First-principles data

gas-phase ion-pair formation e⁻ + Fe(iPr-amd)2 → Fe(iPr-amd)⁺ + iPr-amd⁻ + e⁻, iPr-amd: N,N'-diisopropylacetamidinato
functional: B2GP-PLYP-D3(BJ)//ωB97X-D3(BJ)
remark: not checked against measurements
minimum energy thermochemically required for the reaction at 0 K: 8.17 eV

gas-phase ion-pair formation e⁻ + WCl5(NEt2) → WCl5⁻ + NEt2⁺ (rearranged) + e⁻
functional: B2GP-PLYP-D3(BJ)//ωB97X-D3(BJ)
remark: not checked against measurements
minimum energy thermochemically required for the reaction at 0 K: 4.38 eV

gas-phase dissociative electron attachment e⁻ + Ge(OMe)4 → Ge(OMe)3 + OCH3⁻
functional: CCSD(T)//ωB97X-D3(BJ)
remark: not checked against measurements
minimum energy thermochemically required for the reaction at 0 K: 2.53 eV

gas-phase dissociative ionization e⁻ + SH(NMe2) → SH + NMe2⁺ (rearranged) + 2 e⁻
functional: CCSD(T)//ωB97X-D3(BJ)
remark: not checked against measurements
minimum energy thermochemically required for the reaction at 0 K: 8.26 eV